{"compound": "intermetallic WRh2(010) surface", "space_group": "Pnma, #62", "system": "d_slab = 8.7 Å", "method": "r2SCAN", "electronic DOS in a window of about ±0.2 eV centered on the Fermi energy [states/eV per atom]": 0.918}
{"compound": "intermetallic Ba2PtPdGa6(11-20) surface", "space_group": "R-3m, #166", "system": "d_slab = 6.5 Å", "method": "PBEsol", "electronic DOS in a window of about ±0.2 eV centered on the Fermi energy [states/eV per atom]": 0.557}